First-principles data

At the r2SCAN meta-GGA level, NiRhTa₂ [I4/mmm] shows an interband contribution to ε2 at 3 eV of 15 and an interband contribution to ε2 at 5 eV of 12. At the r2SCAN meta-GGA level, LaIrZn [Pnma] shows an interband contribution to ε2 at 3 eV of 15 and an interband contribution to ε2 at 5 eV of 7.9. At the r2SCAN meta-GGA level, BaGaGeZn₂ [I4mm] shows an interband contribution to ε2 at 3 eV of 18 and an interband contribution to ε2 at 5 eV of 6.5. At the r2SCAN meta-GGA level, Nb₆Ta₅Zr [Immm] shows an interband contribution to ε2 at 0.5 eV of 76, an interband contribution to ε2 at 0.75 eV of 23, an interband contribution to ε2 at 1 eV of 15, an interband contribution to ε2 at 1.25 eV of 14, an interband contribution to ε2 at 1.5 eV of 12 and an interband contribution to ε2 at 2 eV of 9.4.